Calculated properties

Ni2CoPb (space group F-43m), on the lattice of Ni2CoSn by DFT (r2SCAN) → N(E) within ~0.2 eV of E_F 0.855 states/eV per atom, average band velocity magnitude at E_F 4.025 10⁵ m/s, spin polarization P close to the Fermi level -50.01 %, maximum spin magnetic moment on a single atom 1.665 μ_B
BaPdSb2 (space group Cmcm) by DFT-PBEsol (remark: doubtful) → N(E) within ~0.2 eV of E_F 0.308 states/eV per atom
InMn2Rh3 (space group P4/mmm), +1.6% uniaxial deformation along [001] by LAK → N(E) within ~0.2 eV of E_F 0.624 states/eV per atom, spin polarization P close to the Fermi level 39.36 %, maximum spin magnetic moment on a single atom 4.000 μ_B, E_strained − E_unstrained 1.913 meV/atom, σ (uniaxial, tension positive) 2.488 GPa
In3AlSb4 (space group P2/m) by PBEsol+SOC → N(E) within ~0.2 eV of E_F 0.544 states/eV per atom
Ta6AlGaP (space group P-6) by HSEsol → N(E) within ~0.2 eV of E_F 0.342 states/eV per atom
PdNiPtSi2 (space group Pmc21), +2.4% biaxial strain in the (100) plane, other dimensions held by HSE12s+SOC → N(E) within ~0.2 eV of E_F 0.130 states/eV per atom
La3RuSn (space group Pm-3m) by SOGGA → N(E) within ~0.2 eV of E_F 0.574 states/eV per atom, Voigt–Reuss–Hill shear modulus 29.26 GPa, Hill-averaged Young's modulus 75.67 GPa, c11 109.0 GPa, c12 36.96 GPa, c44 25.44 GPa
TaMnCu6 (space group P4/mmm) by rVV10 → N(E) within ~0.2 eV of E_F 0.537 states/eV per atom, spin polarization P close to the Fermi level -11.33 %, maximum spin magnetic moment on a single atom 3.388 μ_B, orbital moment m_orb of the most strongly magnetic element 0.004 μ_B
SrCaFe2O4 (space group I4/mmm) by DFT-PBEsol → N(E) within ~0.2 eV of E_F 0.469 states/eV per atom, spin polarization P close to the Fermi level -55.01 %, maximum spin magnetic moment on a single atom 2.634 μ_B
Sr4GaSi3 (space group Pmm2), +0.5% uniaxial deformation along [001] by MS-B86bl → N(E) within ~0.2 eV of E_F 0.286 states/eV per atom
MgHf2N (space group R-3m), starting from the R-3m structure by WC → N(E) within ~0.2 eV of E_F 0.635 states/eV per atom, average band velocity magnitude at E_F 3.423 10⁵ m/s
TaWCo3Cu (space group R3m) by AM05 (remark: doubtful: the result may owe much to the strain of another method's geometry) → N(E) within ~0.2 eV of E_F 1.640 states/eV per atom, spin polarization P close to the Fermi level -18.31 %, maximum spin magnetic moment on a single atom 0.495 μ_B